When orthorhombic Fe3Co2 [Fmmm, orthorhombic] is calculated with PBEsol+DMFT, the long-time d-shell moment in the paramagnet (maximum over sites) is 1.998 μB and the max. instantaneous d moment is 2.452 μB. We ran PBEsol+DMFT on tetragonal V4CoZn [P4/mmm, tetragonal] and found that its long-time d-shell moment in the paramagnet (maximum over sites) is 0.372 μB, its max. instantaneous d moment is 1.958 μB and its quasiparticle mass renormalization is 1.385. When NiAs-type NbS [P63/mmc] is calculated with PBEsol+DMFT, the long-time d-shell moment in the paramagnet (maximum over sites) is 0.103 μB, the max. instantaneous d moment is 1.693 μB and the quasiparticle mass renormalization is 1.122. We ran PBEsol+DMFT on monoclinic MnPt5 [P2/m, monoclinic] and found that its long-time d-shell moment in the paramagnet (maximum over sites) is 3.987 μB and its max. instantaneous d moment is 4.087 μB. We ran PBEsol+DMFT on TiPdNiAl [F-43m] and found that its long-time d-shell moment in the paramagnet (maximum over sites) is 0.172 μB, its max. instantaneous d moment is 1.599 μB and its quasiparticle mass renormalization is 1.272. We ran PBEsol+DMFT on trigonal TiZrV2N4 [P3m1, trigonal] (on the lattice of TiNbV2N4) and found that its long-time d-shell moment in the paramagnet (maximum over sites) is 0.324 μB, its max. instantaneous d moment is 1.812 μB and its quasiparticle mass renormalization is 1.311. We ran PBEsol+DMFT on ScTiIn [Cmcm] and found that its long-time d-shell moment in the paramagnet (maximum over sites) is 1.208 μB and its max. instantaneous d moment is 1.939 μB. When tetragonal Pb2Fe2OS2F2 [I4/mmm, tetragonal] is calculated with PBEsol+DMFT, the long-time d-shell moment in the paramagnet (maximum over sites) is 3.775 μB and the max. instantaneous d moment is 3.808 μB. We ran PBEsol+DMFT on trigonal Pt3MoSe2Te6 [P3m1, trigonal] and found that its long-time d-shell moment in the paramagnet (maximum over sites) is 0.062 μB, its max. instantaneous d moment is 1.815 μB and its quasiparticle mass renormalization is 1.007. When monoclinic VCu4 [C2/m, monoclinic] is calculated with PBEsol+DMFT (remark: not the ground state), the long-time d-shell moment in the paramagnet (maximum over sites) is 1.802 μB and the max. instantaneous d moment is 2.538 μB. We ran PBEsol+DMFT on Ta2W4Ti [R-3m] and found that its long-time d-shell moment in the paramagnet (maximum over sites) is 0.243 μB, its max. instantaneous d moment is 1.607 μB and its quasiparticle mass renormalization is 1.067. We ran PBEsol+DMFT on tetragonal CoFe8 [I4/mmm, tetragonal] and found that its long-time d-shell moment in the paramagnet (maximum over sites) is 0.629 μB, its max. instantaneous d moment is 1.926 μB and its quasiparticle mass renormalization is 1.862.